DFT results

crystal, symmetry, theory, directionally averaged hole effective mass (harmonic mean) [m_0]
SnPbSb2O4Cl2, No. 38, LAK, 1.417